Computed values

Within LDA, the (101) surface of Rb2TcCl2Br4 (I4/mmm) (11.7 Å film) is found to have a surface formation energy of 0.2 J/m^2.

tetragonal GeLaNi(100) (P4/nmm, no. 129) (6.3 Å film) was studied in mBEEF (remark: doubtful: it includes the strain energy of another functional's geometry), where its surface formation energy equals 1.0 J/m^2.

hexagonal In₅Sr(101̄0) (P6/mmm, no. 191) (9.0 Å film) was studied in HISS (remark: doubtful: it includes the strain energy of another functional's geometry), where its surface formation energy equals 0.6 J/m^2.

Within PBEsol, tetragonal Ir₃MoTi₄(100) (I4/mmm, no. 139) (4.4 Å film) is found to have a surface formation energy of 2.4 J/m^2.

Within PET-MAD-S 1.6+D3(BJ) (machine-learned potential), orthorhombic Cs₂Sb(010) (Pnma, no. 62) (9.5 Å film) is found to have a surface formation energy of 0.3 J/m^2.

Within r²SCAN+D3(BJ)+SOC, trigonal Cl₆CsHgIn(112̄0) (P312, no. 149) (13.5 Å film) (remark: doubtful: it includes the strain energy of another functional's geometry) is found to have a surface formation energy of 0.2 J/m^2.

Within HSE06, tetragonal Cu₅Rh(110) (P4/mmm, no. 123) (3.7 Å film) (remark: doubtful: it includes the strain energy of another functional's geometry) is found to have a surface formation energy of 1.6 J/m^2.

monoclinic Cl₅Cs₂Tl₃(100) (C2/m, no. 12) (13.3 Å film) was studied in HSE06, where its surface formation energy equals 0.2 J/m^2.

monoclinic AlGa₄N₃P₂(100) (C2, no. 5) (3.8 Å film) was studied in PBEsol+D3 (remark: doubtful: it includes the strain energy of another functional's geometry), where its surface formation energy equals 1.8 J/m^2.

Within PBEsol, tetragonal GaMoO₄(110) (I4₁md, no. 109) (4.6 Å film) is found to have a surface formation energy of 0.9 J/m^2.

Within rev-vdW-DF2, rhombohedral HgPb₂Sr₄(0001) (R3̄m, no. 166) (9.2 Å film) (remark: doubtful: it includes the strain energy of another functional's geometry) is found to have a surface formation energy of 0.4 J/m^2.

triclinic AsCuO₄Pb(001) (P1̄, no. 2) (15.0 Å film) was studied in PBEsol, where its surface formation energy equals 0.7 J/m^2.

tetragonal Bi₂CaRh(100) (P4/nmm, no. 129) (9.0 Å film) was studied in r²SCAN+D3(BJ)+SOC (remark: doubtful: it includes the strain energy of another functional's geometry), where its surface formation energy equals 0.7 J/m^2.

tetragonal CoPdTi₂(110) (P4/mmm, no. 123) (9.9 Å film) was studied in r²SCAN+rVV10 (remark: doubtful), where its surface formation energy equals 2.2 J/m^2.

Within MACE-MPA-0 (machine-learned potential), the (010) surface of Mg2ZnO3 (Cmmm) (6.4 Å film) is found to have a surface formation energy of 0.7 J/m^2.

cubic SrTl₃(111) (Pm3̄m, no. 221) (11.3 Å film) was studied in PBEsol, where its surface formation energy equals 0.5 J/m^2.

Within HSE12s, the (001) surface of TaNb4 (I4/m) (9.8 Å film) (remark: doubtful: it includes the strain energy of another functional's geometry) is found to have a surface formation energy of 2.5 J/m^2.

Within EAM (force field), the (010) surface of PtNiCu3 (Imm2) (3.5 Å film) is found to have a surface formation energy of 2.0 J/m^2.

orthorhombic Ni₂Si₂Y₃(010) (Immm, no. 71) (8.1 Å film) was studied in MACE-MPA-0 (machine-learned potential), where its surface formation energy equals 1.4 J/m^2.

orthorhombic Pb₄Se₂SnTe₃(010) (Imm2, no. 44) (6.3 Å film) was studied in r2SCAN, where its surface formation energy equals 0.1 J/m^2.

hexagonal Ga₃PdRh₂Sc₃(101̄0) (P6̄2m, no. 189) (6.2 Å film) was studied in optB88-vdW (remark: doubtful: it includes the strain energy of another functional's geometry), where its surface formation energy equals 1.8 J/m^2.

The (001) surface of Ti3VC3 (Cmcm) (8.6 Å film) was studied in LDA (remark: doubtful: it includes the strain energy of another functional's geometry), where its surface formation energy equals 2.1 J/m^2.

monoclinic N₂O₃Zr₈(110) (C2/m, no. 12) (5.5 Å film) was studied in PBEsol, where its surface formation energy equals 2.1 J/m^2.

Within PBEsol, rhombohedral Pb₃Se₅Sn₂(112̄0) (R3̄m, no. 166) (6.4 Å film) is found to have a surface formation energy of 0.5 J/m^2.

orthorhombic NiRuSi(100) (Pnma, no. 62) (8.2 Å film) was studied in r2SCAN, where its surface formation energy equals 2.7 J/m^2.

The (10-10) surface of Hf3RhCo2Al3 (P-62m) (17.8 Å film) was studied in SevenNet-0 (machine-learned potential), where its surface formation energy equals 1.7 J/m^2.

The (11-20) surface of V2CS (R-3m) (6.1 Å film) was studied in r2SCAN (remark: doubtful), where its surface formation energy equals 2.0 J/m^2.

tetragonal ordered Mg₀.₈Zn₀.₂Ag(110) (P4/mmm, no. 123) (4.6 Å film) was studied in r²SCAN+SOC (remark: doubtful: it includes the strain energy of another functional's geometry), where its surface formation energy equals 0.9 J/m^2.

Within MACE-MPA-0 (machine-learned potential), AlB2-type terbium diboride(112̄0) (8.0 Å film) is found to have a surface formation energy of 1.8 J/m^2.

orthorhombic LaPTe(010) (Pnma, no. 62) (10.1 Å film) was studied in optPBE-vdW (remark: doubtful: it includes the strain energy of another functional's geometry), where its surface formation energy equals 0.9 J/m^2.

tetragonal Al₄CoRh₅(110) (P4/mmm, no. 123) (8.3 Å film) was studied in HSE06 (remark: doubtful: it includes the strain energy of another functional's geometry), where its surface formation energy equals 2.1 J/m^2.

Within r2SCAN, orthorhombic BaCo₂Ga₅(100) (Immm, no. 71) (6.1 Å film) is found to have a surface formation energy of 1.1 J/m^2.